We ran MS2 on the (111) surface of Au (space group Fm-3m) (9.4 Å film) and found that its surface energy is 1.0 J/m2. As measured, Au (Fm-3m) has a mean surface energy of 1.41 J/m² (at melting point, in vacuum, zero creep).
When the wurtzite CdS (10-10) surface (14.6 Å thick film) is calculated with revPBE (remark: doubtful: it includes the strain energy of another functional's geometry), the surface energy is 0.3 J/m2.
When the zinc-blende CdSe (110) surface (space group F-43m, no. 216) (17.2 Å thick film) is calculated with PET-OMat-S (machine-learned potential), the surface energy is 0.3 J/m2.
We ran PET-OMAD-S (machine-learned potential) on the MgAg2 (001) surface (space group Immm, no. 71) (4.4 Å thick film) and found that its surface energy is 1.3 J/m2.
When the Ti2RuCu (110) surface (space group P4/mmm, no. 123) (4.3 Å thick film) is calculated with rev-vdW-DF2 (remark: doubtful: it includes the strain energy of another functional's geometry), the surface energy is 2.1 J/m2.
When the Al3Co (111) surface (space group Pm-3m, no. 221) (10.8 Å thick film) is calculated with PW91 (remark: doubtful: it includes the strain energy of another functional's geometry), the surface energy is 0.6 J/m2.
When the (11-20) surface of NiSnAs2 (space group R3m) (6.0 Å film) is calculated with optB88-vdW (remark: doubtful: it includes the strain energy of another functional's geometry), the surface energy is 0.7 J/m2.
When the (110) surface of rock-salt YN (space group Fm-3m) (3.5 Å film) is calculated with DFT (PBEsol) (remark: doubtful: it includes the strain energy of another functional's geometry), the surface energy is 1.7 J/m2.
We ran PBE+rVV10L on the TiSi (010) surface (space group Cmmm, no. 65) (10.3 Å thick film) (remark: doubtful: it includes the strain energy of another functional's geometry) and found that its surface energy is 1.4 J/m2.
We ran DFT (PBE) on the Pd2AgSn2 (11-20) surface (space group P3m1, no. 156) (8.9 Å thick film) (remark: doubtful: it includes the strain energy of another functional's geometry) and found that its surface energy is 0.8 J/m2.
When the Rb2PdAgF6 (100) surface (space group I4/mmm, no. 139) (12.2 Å thick film) is calculated with PET-MAD-S 1.6 (machine-learned potential), the surface energy is 0.5 J/m2.
When the tetragonal BaZn2As2 (101) surface (7.8 Å thick film) is calculated with DFT (PBE), the surface energy is 0.6 J/m2.
When the (0001) surface of Au2InGa2 (space group P63/mmc) (19.3 Å film) is calculated with r2SCAN meta-GGA, the surface energy is 0.8 J/m2.
When the HfNi2Si2 (100) surface (space group I4/mmm, no. 139) (3.7 Å thick film) is calculated with DFT (PBE) (remark: doubtful: it includes the strain energy of another functional's geometry), the surface energy is 2.0 J/m2.
We ran SevenNet-l3i5 (machine-learned potential) on the TlGaPAs (11-20) surface (space group R3m, no. 160) (4.1 Å thick film) and found that its surface energy is 0.3 J/m2.
We ran r2SCAN meta-GGA on the LaNiZnSi (100) surface (space group Cmmm, no. 65) (10.4 Å thick film) (remark: doubtful: it includes the strain energy of another functional's geometry) and found that its surface energy is 1.2 J/m2.